| formula | symmetry | case | theory | remark | result |
|---|---|---|---|---|---|
| ZnS | Cm | Ge substituting for S (site 4 of 5), 1 in 20 | r2SCAN+D3(BJ)-ATM | doubtful | energy of substitution 4.50 eV |
| trigonal ordered Ge<sub>1.5</sub>Si<sub>3.5</sub>C | P3m1 | neutral O in an interstitial position, 36-atom cell, from the pure elements | LDA | doubtful: it includes the strain energy of another functional's geometry | defect formation energy -3.90 eV |
| cubic Ga1 Ge1 Pt1 | F-43m | - | r2SCAN+SOC | - | density of electronic states g(E) within roughly 0.4 eV on either side of the Fermi level 0.293 states/eV per atom |
| monoclinic Ba2 O9 V3 | P2<sub>1</sub> | substitutional Mo impurity at the vanadium site (site 2 of 3), 1 in 6 | r2SCAN+D3(BJ)-ATM | - | energy of substitution 1.82 eV |